C adatom on Os(0001)
functional: r2SCAN+rVV10
d$_{TS}$(ad–Os), shortest, lowest-barrier hop: 1.88 Å
height h at the TS of the most favorable hop, above the top atom of the clean surface: 1.21 Å
Bader charge at the saddle point for the most favorable hop: -0.70 e
size of the adatom's Hirshfeld spin moment at the activated state of the easiest hop: 0.00 Bohr magnetons